DFT results

Compound & Case & Functional & Remark & Thermodynamic threshold (T = 0 K) [eV] \\
\hline
the gas-phase dissociative electron attachment e⁻ + CoH(iPr-amd) → CoH + iPr-amd⁻ & iPr-amd: N,N'-diisopropylacetamidinato & r2SCAN-D4//ωB97X-D3(BJ) & not checked against measurements & 1.67 \\